[HSE06 on r²SCAN geometries] silicon carbide (F-43m), coherent (111) twin boundary, ortho-twin: potential energy offset for electrons across the fault, cation-face side minus anion-face side = 0.130 eV